{"compound": "CuNiCo", "space_group": "Imm2, No. 44", "method": "EAM (force field)", "mean atomic volume [Å^3/atom]": 11.3}
{"compound": "Ge₂N₂O", "space_group": "Cmc2₁, No. 36", "system": "+3% biaxial strain parallel to (001), zero out-of-plane strain", "method": "GGA-PBE", "remark": "doubtful", "direction-averaged hole mass mh (harmonic mean) [m0]": 2.681, "total energy per atom referenced to zero strain [meV atom⁻¹]": 15.49}